Computed values

| Compound | Symmetry | System | Method | Result |
|---|---|---|---|---|
| hexagonal LaPt2B | P6222, no. 180 | (0001) slab, a half-occupied layer of B termination above LaPt2 | r²SCAN | surface relaxation Δz of the outer B atoms (relative to the slab center, outward positive) -0.84 angstrom |
| CuRhSiS4 | Imma | (101) surface, ending in half a plane of Si over Cu | r²SCAN | surface relaxation Δz of the outer Si atoms (relative to the slab center, outward positive) 0.03 angstrom |
| α-C2SH (Ca2SiO3(OH)2) | - | (001) slab, Ca termination above O | r²SCAN | surface relaxation Δz of the outer Ca atoms (relative to the slab center, outward positive) -0.56 angstrom |
| monoclinic V2Se | C2/m, no. 12 | (001) slab, VSe termination above Se | r²SCAN | surface relaxation Δz of the outer Se atoms (relative to the slab center, outward positive) 0.07 angstrom; surface relaxation Δz of the outer V atoms (relative to the slab center, outward positive) -0.24 angstrom |
| Sr3V2O8 | R-3m | (01-15) surface, ending in O over 2 O | r²SCAN | surface relaxation Δz of the outer O atoms (relative to the slab center, outward positive) 0.03 angstrom |
| triclinic Cu2WO4 | P-1, no. 2 | (010) slab, a half-occupied layer of O termination above a half-occupied layer of O and CuW | r²SCAN | surface relaxation Δz of the outer O atoms (relative to the slab center, outward positive) 0.00 angstrom |
| hexagonal NaBeAs | P63/mmc, no. 194 | (10-10) slab, a half-occupied layer of Na termination above BeAs | r²SCAN | surface relaxation Δz of the outer Na atoms (relative to the slab center, outward positive) 0.27 angstrom |
| Ta2NbW3Mo6 | Immm | (001) surface, ending in TaWMo2 over NbWMo2 | r²SCAN | surface relaxation Δz of the outer Ta atoms (relative to the slab center, outward positive) -0.04 angstrom; surface relaxation Δz of the outer Mo atoms (relative to the slab center, outward positive) -0.05 angstrom; surface relaxation Δz of the outer W atoms (relative to the slab center, outward positive) -0.16 angstrom |
| Sr3Ti2VO9 | C2/m | (100) surface, ending in half a plane of O over SrTi | r2SCAN+U | surface relaxation Δz of the outer O atoms (relative to the slab center, outward positive) 0.34 angstrom |
| olivine Mn2GeO4 | - | (100) slab, Mn termination above 2 O | r2SCAN+U | surface relaxation Δz of the outer Mn atoms (relative to the slab center, outward positive) -0.36 angstrom |
| SrGe2B2O8 | Pnma | (100) surface, ending in O (out of 3 O) over 2 B, 2 O (out of 3 O) and 2 O | r²SCAN | surface relaxation Δz of the outer O atoms (relative to the slab center, outward positive) -0.24 angstrom |
| Wadsley–Roth Nb9O21(PO4) | I-4, no. 82 | (100) slab, a half-occupied layer of O termination above NbO2 | r²SCAN | surface relaxation Δz of the outer O atoms (relative to the slab center, outward positive) 0.06 angstrom |
| monoclinic Ba2TiS4 | P21/m, no. 11 | (10-1) slab, Ba termination above S | r2SCAN+rVV10 | surface relaxation Δz of the outer Ba atoms (relative to the slab center, outward positive) -0.15 angstrom |
| monoclinic Ca2MnTa2O8 | C2/c, no. 15 | (100) slab, a half-occupied layer of Mn termination above O | r2SCAN+U | surface relaxation Δz of the outer Mn atoms (relative to the slab center, outward positive) -0.60 angstrom |
| monoclinic Sr2RhF7 | P21/c, no. 14 | (10-2) slab, F termination above 2 F, F and F | r²SCAN | surface relaxation Δz of the outer F atoms (relative to the slab center, outward positive) -0.15 angstrom |
| La2Al2Ge | Cmcm | (010) surface, ending in La over Ge | r²SCAN | surface relaxation Δz of the outer La atoms (relative to the slab center, outward positive) -0.13 angstrom |
| monoclinic BaPt2Ga2 | P21/c, no. 14 | (110) slab, Ba termination above BaGa | r²SCAN | surface relaxation Δz of the outer Ba atoms (relative to the slab center, outward positive) -0.07 angstrom |
| cubic ZnO2 | Pa-3, no. 205 | (100) slab, O termination above Zn | r²SCAN | surface relaxation Δz of the outer O atoms (relative to the slab center, outward positive) 0.00 angstrom |
| tetragonal LaCuOSe | P4/nmm, no. 129 | (100) slab, LaCuOSe termination above LaCuOSe | r²SCAN | surface relaxation Δz of the outer La atoms (relative to the slab center, outward positive) -0.16 angstrom; surface relaxation Δz of the outer Cu atoms (relative to the slab center, outward positive) -0.60 angstrom; surface relaxation Δz of the outer O atoms (relative to the slab center, outward positive) 0.06 angstrom; surface relaxation Δz of the outer Se atoms (relative to the slab center, outward positive) 0.07 angstrom |
| orthorhombic Ca2YGa8 | Immm, no. 71 | (114) slab, Ga termination above Ga, Ga and Ca | r²SCAN | surface relaxation Δz of the outer Ga atoms (relative to the slab center, outward positive) -0.26 angstrom |
| hexagonal CaGa2As2 | P63/mmc, no. 194 | (10-10) slab, Ga (out of GaAs) termination above As (out of GaAs) and Ca | r²SCAN | surface relaxation Δz of the outer Ga atoms (relative to the slab center, outward positive) -0.70 angstrom |
| bcc Fe | Im-3m | (100) surface, ending in Fe over Fe | r²SCAN | surface relaxation Δz of the outer Fe atoms (relative to the slab center, outward positive) -0.06 angstrom |
| NiAs-type CrSb | - | (0001) slab, a half-occupied layer of Cr termination above Sb | r²SCAN | surface relaxation Δz of the outer Cr atoms (relative to the slab center, outward positive) -0.20 angstrom |
| orthorhombic MgZn3O4 | Pmn21, no. 31 | (010) slab, Zn2O2 termination above MgZnO2 | r²SCAN | surface relaxation Δz of the outer O atoms (relative to the slab center, outward positive) -0.05 angstrom; surface relaxation Δz of the outer Zn atoms (relative to the slab center, outward positive) -0.31 angstrom |